Simulation summary

| Compound | Space group | Theory | Mean static permittivity | Mean polar phonon [meV] | Mean phonon [meV] | experimental value |
|---|---|---|---|---|---|---|
| ordered InAs₀.₇₅P₀.₂₅ | P4̄3m, no. 215 | r²SCAN | 15.0 | 32 | 20 | - |
| half-Heusler YNiBi | F-43m | r²SCAN | 22.5 | 24 | 17 | - |
| skutterudite iridium triantimonide | - | r²SCAN | 25.2 | 21 | 18 | - |
| spinel MgSc₂Te₄ | - | r²SCAN | 15.0 | 31 | 18 | - |
| delafossite CuO₂Y | R3̄m, no. 166 | r²SCAN | 10.2 | 55 | 38 | - |
| CuS₃SnY | P2₁/m, no. 11 | r²SCAN | 20.7 | 30 | 21 | - |
| Mg₂OS | Pmmn, no. 59 | r²SCAN | 14.3 | 57 | 39 | - |
| BiO₈P₂Y | I4̄m2, no. 119 | r²SCAN | 13.9 | 60 | 57 | - |
| wollastonite (CaSiO3) | P-1 | r²SCAN | 7.0 | 69 | 57 | static permittivity 6.17 (wollastonite, 293 K) |
| Be₂MgSe₃ | Cc, no. 9 | r²SCAN | 7.7 | 55 | 34 | - |
| chalcopyrite zinc silicon arsenide | - | r²SCAN | 12.6 | 37 | 27 | - |
| cubic pyrochlore calcium pyrotantalate | - | r²SCAN | 50.8 | 78 | 43 | Ca2Ta2O7 (monoclinic weberite polytype): static permittivity 22.6 (ceramic, microwave frequency, corrected for porosity) |
| BiGaO₃ | Pcca, no. 54 | r²SCAN | 30.2 | 41 | 39 | - |
| ordered In₀.₅Al₀.₅Sb | I4̄2d, no. 122 | r²SCAN | 13.7 | 26 | 20 | - |
| corundum-type indium(III) sulfide | - | r²SCAN | 18.8 | 35 | 23 | In2S3 (I41/amd): static permittivity 13.5 |
| LaVO4 | P4/nbm | r²SCAN | 16.1 | 60 | 46 | - |